Computed values

- Zr₄As₃PTe₂Se₂ [P1, No. 1]: HSE06 hybrid DFT excess enthalpy over a mechanical mixture of Imm2 Zr₂As₂TeSe and Imm2 Zr₂P₂TeSe 2.284 meV/atom